formula; symmetry; system; functional; result
Fe3CoNi2B6 (iron cobalt nickel boride); Amm2, #38; -; DFT-PBE; "length of lattice vector a 9.026 angstrom; b-axis length 2.890 angstrom; lattice constant c 7.308 angstrom; ρ 7.120 g/cm3; mean nearest-neighbour distance 1.962 angstrom"
Al3InN4; Pm-3m; -1% uniaxial strain along [110]; PBE0@PBE; theoretical direct band gap 5.404 eV